Simulation summary

1. C34H24O2 (C2/c, No. 15): r2SCAN+D3(BJ) average volume per atom 9 A^3/atom